DFT results

| Compound | Functional | Energy from the start [eV] |
|---|---|---|
| Si: silicon with 3 N added and 1 Si removed, in charge state +1, structure c9fbae | r2SCAN | -1.60 |